Computed values

AlCu₄Ce (No. 65) by r2SCAN meta-GGA -> magnetic moment 0.0 μB per atom
MnBiSr₂Se₅ (No. 36) by r2SCAN+rVV10 -> magnetic moment 0.4 μB per atom